crystal  space group  system  functional  computed VBM–CBM gap [eV]
Fe5Si  P-62m, #189  (0001) biaxial strain, ε = +0.5%  OFR2  0.0